DFT results

| crystal | space group | system | method | remark | hydrostatic strain-induced shift in formation energy for charge state q = -1 at ΔV/V = +1.5%, with E$_{F}$ at the valence band maximum [meV] | ΔE$_{f}$ at +2% biaxial strain in the (001) plane, lowest-energy defect orientation, q = -1, E$_{F}$ = E$_{VBM}$ [meV] | change in defect formation energy at +1% strain under uniaxial stress along [110] for charge state -1, most favorable orientation, Fermi level at the VBM [meV] |
|---|---|---|---|---|---|---|---|
| cubic yttrium oxide | Ia$\bar{3}$ | aluminum-aluminum pair (Al$_{\mathrm{Y}}$–Al$_{\mathrm{Y}}$), charge-state-specific ground-state geometry | HSE | the supercell may bias an open shell's anisotropy; unreliable, as a carrier is only weakly bound; not checked against measurements | 253 | 221 | 0 |